DFT results

Calculations on a thin (10-10)-oriented layer of Zr<sub>6</sub>VGa<sub>2</sub> (about 13 Å thick (on the ordered crystal's own axes)) with LDA yield a D(E) averaged from about 0.2 eV below to about 0.2 eV above E<sub>F</sub> of 1.089 states/eV per atom.
With GGA-PBEsol, we obtain for Ba2Cu3O5 (Immm) a D(E) averaged from about 0.2 eV below to about 0.2 eV above E<sub>F</sub> of 0.321 states/eV per atom, an arithmetic mean of the Voigt and Reuss shear moduli of 46.20 GPa, an E<sub>VRH</sub> of 122.3 GPa, a Poisson's ratio (Voigt–Reuss–Hill average) of 0.323, a polycrystalline longitudinal elastic wave velocity v<sub>l</sub> of 5.128 km/s and a S-wave velocity of the polycrystalline material of 2.621 km/s.
With r²SCAN, we obtain for a thin (11-20)-oriented layer of TiVC<sub>2</sub> (about 7 Å thick (on the ordered crystal's own axes), with W for the outermost V) a D(E) averaged from about 0.2 eV below to about 0.2 eV above E<sub>F</sub> of 0.540 states/eV per atom.
With LDA, we obtain for the (110) surface of Rh2Pt3 (I4/mmm) (7.7 Å film) a D(E) averaged from about 0.2 eV below to about 0.2 eV above E<sub>F</sub> of 1.696 states/eV per atom.
With vdW-DF3-opt1, we obtain for a (0 0 1)-oriented Ni<sub>2</sub>AlP surface (P2<sub>1</sub>/c, monoclinic) (7.8 Å film) a D(E) averaged from about 0.2 eV below to about 0.2 eV above E<sub>F</sub> of 0.590 states/eV per atom.
With HSE06, we obtain for the (10-11) surface of Mo3N2 (R-3m) (4.9 Å film) a D(E) averaged from about 0.2 eV below to about 0.2 eV above E<sub>F</sub> of 0.325 states/eV per atom.
With HSE06, we obtain for a (10-10)-oriented Mg<sub>6</sub>ZnIn<sub>2</sub> surface (P-62m, hexagonal) (7.0 Å film) a D(E) averaged from about 0.2 eV below to about 0.2 eV above E<sub>F</sub> of 0.369 states/eV per atom.
With r²SCAN, we obtain for Zr3MoC2N2 (Cm) a D(E) averaged from about 0.2 eV below to about 0.2 eV above E<sub>F</sub> of 0.391 states/eV per atom.